BaCuTeF (P4/nmm) | AFQMC on cohesion (against r2SCAN+rVV10) | cohesive energy correction ΔE_coh from AFQMC -0.29 eV atom⁻¹
As₂Ca₂OSr₂ (I4/mmm) | AFQMC on cohesion (against r2SCAN+rVV10) | cohesive energy correction ΔE_coh from AFQMC -0.34 eV atom⁻¹
CrVO4-type InO₄P (Cmcm) | AFQMC on cohesion (against r2SCAN) | cohesive energy correction ΔE_coh from AFQMC 0.00 eV atom⁻¹
B₂Ca₂MgO₆ (C2/m) | AFQMC on cohesion (against r2SCAN) | cohesive energy correction ΔE_coh from AFQMC -0.09 eV atom⁻¹
InMg₂O₆Sb (R3) | AFQMC on cohesion (against r2SCAN) | cohesive energy correction ΔE_coh from AFQMC -0.03 eV atom⁻¹
ordered Mg₀.₅Cd₀.₅Te (P4̄m2) | AFQMC on cohesion (against r2SCAN) | cohesive energy correction ΔE_coh from AFQMC 0.04 eV atom⁻¹
CaO₃ (Aea2) | AFQMC on cohesion (against r2SCAN) | cohesive energy correction ΔE_coh from AFQMC -0.14 eV atom⁻¹
HgO₂Sr (R3̄m) | AFQMC on cohesion (against r2SCAN) | cohesive energy correction ΔE_coh from AFQMC -0.06 eV atom⁻¹
ordered Al₂CSe₀.₅S₀.₅ (I4̄) | AFQMC on cohesion (against r2SCAN) | cohesive energy correction ΔE_coh from AFQMC 0.03 eV atom⁻¹
O₅P₂ (Fdd2) | AFQMC on cohesion (against r2SCAN) | cohesive energy correction ΔE_coh from AFQMC -0.04 eV atom⁻¹
rhombohedral BaO₃Ti | AFQMC on cohesion (against r2SCAN) | cohesive energy correction ΔE_coh from AFQMC -0.10 eV atom⁻¹
AlN₃Sr₃ (P6₃/m) | AFQMC on cohesion (against r2SCAN) | cohesive energy correction ΔE_coh from AFQMC -0.07 eV atom⁻¹
SrO2 (I4/mmm) | AFQMC on cohesion (against r2SCAN+rVV10) | cohesive energy correction ΔE_coh from AFQMC -0.20 eV atom⁻¹
As₂OSr₄ (I4/mmm) | AFQMC on cohesion (against r2SCAN+rVV10) | cohesive energy correction ΔE_coh from AFQMC -0.29 eV atom⁻¹
AuBaNSr (Cmcm) | AFQMC on cohesion (against r2SCAN) | cohesive energy correction ΔE_coh from AFQMC -0.12 eV atom⁻¹
AsGa | AFQMC on cohesion (against r2SCAN) | cohesive energy correction ΔE_coh from AFQMC 0.08 eV atom⁻¹